| compound | space group | system | functional | result |
|---|---|---|---|---|
| HfCo3Si4 (hafnium cobalt silicide) | Pm | - | SOGGA | density of states within about 0.2 eV of the Fermi energy 0.572 states/eV per atom |
| Sc6AlSn intermetallic | P4/mmm | +3% shear strain between [001] and [100] | r2SCAN-L | density of states within about 0.2 eV of the Fermi energy 1.770 states/eV per atom; E(ε) − E(0) 3.314 meV atom⁻¹; shear stress τ 1.558 GPa |
| MoRh3Co2 intermetallic | P-6m2 | - | DFT-LDA | density of states within about 0.2 eV of the Fermi energy 1.027 states/eV per atom; electron spin polarization in an energy window around E_F -17.52 %; largest local spin magnetic moment μ_spin 1.708 μB |
| SbNO2H6 | Cmmm | - | DFT (r2SCAN) | density of states within about 0.2 eV of the Fermi energy 0.615 states/eV per atom |